First-principles data

gaseous MoO2Cl(OMe2), name: chloro(dimethyl ether)dioxomolybdenum / ωB97M-V//ωB97X-D3(BJ) (remark: not checked against measurements) / adiabatic ionization energy 7.32 eV
an O vacancy holding one H in amorphous In-Ga-Zn oxide (In:Ga:Zn = 1:1:2), charge +1, with H bonded to Ga at 1.60 Å, In at 2.10 Å, and 2.83 Å from the nearest O / DFT-r2SCAN (remark: a learned potential made the glass; this method's wavenumbers just missed their lab check) / highest harmonic wavenumber of H 1708 cm-1 / Bader charge of H -0.42 e
GaMe3 adsorbed on bare Cu2O(111), coverage 0.81 per nm², reacted: split into GaC2H6 (on O) and CH3O (with O from the surface, unbound), 1 Ga-C bond opened / rev-vdW-DF2//r²SCAN+rVV10 (remark: not checked against measurements; other products may be lower) / reactive adsorption energy from the gas (negative if exothermic) -2.11 eV
reconstructed bare β-Si3N4(0001) after substitution of Cl for N (0.7 N sites per nm², 3 Cl per site), lateral cell area of 1.50 nm² / r²SCAN+rVV10 (remark: a rebuilt layer, which a real surface needn't reach; from a provisional projection) / mean ICOHP of the intact back bonds to N before the modification (surface Si bonded to 1 Cl of the added atoms) -7.76 eV / mean ICOHP of the intact back bonds to N after the modification (surface Si bonded to 1 Cl of the added atoms) -7.81 eV
HfO2/SiO2 doped with Al on (001)-oriented Si, O atom (bonded to 3 Hf at 2.00 to 2.08 Å; 1.0 Å into the amorphous HfO2 from the SiO2/HfO2 interface nearest the channel's lower face) in a stack / PBEsol ΔSCF on HSE06 geometries (remark: atoms' shifts narrowly missed their lab check; one small model of the interface; a final state kept from drawing electrons into an empty level; includes this model's interface dipole) / core-level O 1s binding-energy shift (relative to the mean line inside the amorphous SiO2 on the channel's upper face) -1.02 eV / initial-state part of the O 1s shift (relative to the mean line inside the amorphous SiO2 on the channel's upper face) 0.19 eV / final-state (screening) part of the O 1s shift (relative to the mean line inside the amorphous SiO2 on the channel's upper face) -1.21 eV
SiH(GeH3)(OH)-GeH3 + CH3C(O)OOH reaction in water (Si-Ge bond oxidation, cluster model of SiGe), with 3 extra water molecules treated explicitly, 1 mol L⁻¹ etchant, oxidation via a multistep mechanism / LC-ωPBE-D3(BJ)/SMD//B3LYP-D4 (remark: this method missed its lab check; ωB97M-V's barriers for Ge and SiGe are far above those from measured etch rates) / Gibbs energy barrier at 25 °C (largest rise from the reactants or any minimum reached first) 97.3 kJ/mol / log10 of the Eyring rate per bond in s⁻¹ (25 °C, 1 mol/L of etchant) -4.3
O vacancy occupied by a single H atom in amorphous In-Ga-Zn-O (In:Ga:Zn = 3:1:2) / DFT-r2SCAN (remark: a learned potential made the glass; not checked against measurements; the RPA puts such levels lower in energy; leaves out sites that trap nothing; some of its traps are shallow in r2SCAN, and may ionise in a larger cell) / standard deviation over sites of the transition level (+1/-1) 0.31 eV / standard deviation over sites of the transition level (+1/-1, after any downhill hop at each charge) 0.24 eV
shorted BaTiO3 FeCAP (P4mm phase, (001) orientation) with SrO-terminated SrVO3(001) on both sides, tFE = 17 cation layers, TiO2-terminated, cubic perovskite SrVO3 strained to the FE lattice, sharp interfaces, single domain / r²SCAN+rVV10 (remark: not checked against measurements; sensitive to spin; carriers spilled into the film in r2SCAN+rVV10, so barriers and fields reflect a pinned band edge, not the interface) / electric displacement field in the film's middle 25.3 μC/cm²
electron-induced cleavage of a free Bi(NH2)2 molecule into neutral Bi(NH2), the NH2⁺ fragment ion and 2 outgoing electrons / ωB97M-V//ωB97X-D3(BJ) (remark: not checked against measurements) / thermochemical threshold energy at 0 K 13.09 eV
oxygen vacancy with incorporated sulfur near the interface of amorphous SiO2 on amorphous InGaZnO4, model 2, 1.2 angstroms inside the InGaZnO4 (amorphous) from interface 1 / DFT-HSE06 (remark: one site in one model; includes a wider rearrangement of the stack; not checked against measurements) / binding energy (positive if bound) relative to a free S atom (charge 0 before and after) 5.01 eV
the gas-phase reaction Al(iPr-amd)I2 → Al(CH3)I2 + CH3CH(CH3)NC(CH3)NCHCH3, iPr-amd: N,N'-diisopropylacetamidinate / transition-state theory on r²SCAN-D4//PBE0-D3(BJ) with Lindemann falloff (remark: the same calculation in ωB97M-V missed its lab check on main-group rates; the saddle lies below the separated products; a bond opens before this saddle, over an unknown barrier) / log10 of an upper bound on the rate constant in s⁻¹ (300 °C, in 100 Pa of N2) -10.3
α-cristobalite SiO2(101) with 4.9 single silanols per nm², band of the antisymmetric deformation of CH3 bonded to N (8 modes per cell) at the reacting site after the step O-H* + HfCp(NMe2)3 → O-Hf(C5H5)(NMe2)2* + HNMe2, 1.6 nm² cell / r²SCAN+rVV10 (remark: such values missed their lab check in r2SCAN+rVV10; the product may have lower forms) / harmonic wavenumber of the band's lowest mode 1440 cm-1 / harmonic wavenumber of the band's highest mode 1517 cm-1
a shorted capacitor of polar (Pca21) ZrO2 (111) between Pt(111) electrodes, 6 cation planes thick, fcc Pt strained to fit the film, abrupt single-domain model, polarization counted from cubic fluorite / r²SCAN+rVV10 (remark: this method missed its lab check; includes any change in the interface's bonding) / change in the electron barrier on polarization switching (pointing away from the electrode minus toward it) 0.09 eV / change in the electron barrier on polarization switching (pointing away from the electrode minus toward it, scaled to a thick film) 0.09 eV / effective screening length 0.012 Å
bilayer of MoSSe (S-Mo-Se from the bottom) on MoSSe (Se-Mo-S from the bottom) in AbA AcA stacking, stacking notation starts at the bottom, capitals mark anions / HSE06-D3(BJ) on r²SCAN+rVV10 geometries (remark: not checked against measurements; sensitive to the layer spacing, which this method didn't relax) / energy relative to AbA BaB stacking 114.15 meV per unit cell
splitting of SiHCH2CHCH2* into CH2CHCH2* and SiH* on the CoSi2(111) surface with silicon as the outermost layer / rev-vdW-DF2 / C-Si distance in the transition state (breaking bond) 2.68 Å / magnitude of the transition state's imaginary frequency (rigid slab) 193 cm-1 / net Bader charge on the adsorbate in the transition state -0.25 e / zero-point correction to the forward barrier -0.01 eV
the gas-phase ion-pair formation e⁻ + W(C6H6)(CO)3 → W(CO)3⁻ + C6H6⁺ + e⁻ / PBE0-D3(BJ)//ωB97X-D3(BJ) (remark: not checked against measurements) / thermochemical threshold energy at 0 K 10.53 eV
amorphous In-Ga-Zn oxide (In:Ga:Zn = 2:1:3), O atom (bonded to 3 In and 1 Zn at 1.94 to 2.32 Å), defect-free, quenched sample 1 / DFT-r2SCAN (remark: such values missed their lab check; a learned potential made the glass; the sign means little, as η is near 1) / quadrupole coupling C_Q of ¹⁷O 2.16 MHz / field-gradient asymmetry η 0.96
Zr3Al (Pm-3m, no. 221), Al on Zr's site paired with one Zr vacancy / RPBE (remark: the same calculation in r2SCAN missed its lab check on diffusion in compounds) / migration barrier 0.98 eV / activation energy of diffusion, formation plus migration (stoichiometric crystal at 300 °C) 3.62 eV
single Hf atom adsorbed on Mo(110) / r²SCAN+rVV10 / distance to the nearest Mo atom (at its lowest site) 2.61 Å / height above the clean surface's outermost atom (at its lowest site) 2.05 Å / Bader charge (at its lowest site) 0.69 e / magnitude of its Hirshfeld spin moment (at its lowest site) 0.42 μB
the gas-phase ion-pair formation e⁻ + Ti(SMe)4 → Ti(SMe)3⁺ + SMe⁻ + e⁻ / r²SCAN-D4//ωB97X-D3(BJ) (remark: not checked against measurements) / thermochemical threshold energy at 0 K 8.15 eV
initially bare Si0.5Ge0.5(100), with buckled dimers (p(2×2)), after adsorbing 13.1 F per nm², removal of one surface atom as SiF3(g), lateral cell area of 1.23 nm² / HSE06//r²SCAN+rVV10 (remark: not checked against measurements; a rebuilt layer, which a real surface needn't reach; an upper bound; one random arrangement of the alloy) / removal energy (at the easiest site found, with any ligands taken from the surface) 2.58 eV
bare W(110) versus amorphous SiO2 with 4.1 OH per nm², initial uptake of HfCl4 after the inhibitor 1,2,4-triazole (100 Pa; a full layer wherever it stays), precursor at 10 Pa / transition-state theory on r²SCAN+rVV10 (no better than guessing on published processes) (remark: this method missed its lab check on sticking probabilities; first steps on ideal surfaces, not a film's selectivity; one patch of a glass that a learned potential made; the limits are for a further step that takes 1 s or no time; the slab has a lower form; this approach missed its lab check on selectivity; uptake on W(110) may be too high) / lower limit of log10 of the uptake rate on W(110) over that on SiO2 (350 °C) -1.7 / upper limit of log10 of the uptake rate on W(110) over that on SiO2 (350 °C) 0.0
diamond (Fd-3m) with 1.56% of the C atoms replaced by B (2.8×10²¹ cm⁻³), neutral dopants in a periodic supercell, lattice constants fixed at the undoped r2SCAN values, -43m site symmetry / DFT-r2SCAN (remark: not checked against measurements) / mean nearest-neighbor distance of B 1.580 Å / displacement of B from the lattice site 0.00 Å / mean nearest-neighbor distance of the replaced atom in the undoped host 1.541 Å
Ti5Si3 (P63/mcm), Ti vacancy / RPBE + transition-state theory with r²SCAN vibrations (remark: the same calculation in r2SCAN missed its lab check on diffusion in compounds) / log10 of the defect's own diffusion coefficient in cm²/s at 300 °C (along c) -14.7